DFT results

When SrHfBi2 [R-3m] is calculated with r2SCAN+rVV10, the mean Sr Bader volume is 20.7 Å^3, the mean Hf Bader volume is 17.6 Å^3 and the mean Bi Bader volume is 43.7 Å^3.
When LuBiO3 [Pnma] is calculated with r²SCAN, the mean Lu Bader volume is 11.8 Å^3, the mean Bi Bader volume is 18.2 Å^3 and the mean O Bader volume is 14.0 Å^3.
We ran r2SCAN+rVV10 on Cs2Cu2PaS4 [C2/m] and found that its mean Cs Bader volume is 33.7 Å^3, its mean Cu Bader volume is 13.0 Å^3, its mean Pa Bader volume is 19.7 Å^3 and its mean S Bader volume is 26.7 Å^3.
When Mg4Au5In [P4/mmm] is calculated with r²SCAN, the mean Mg Bader volume is 5.7 Å^3, the mean Au Bader volume is 27.9 Å^3 and the mean In Bader volume is 18.2 Å^3.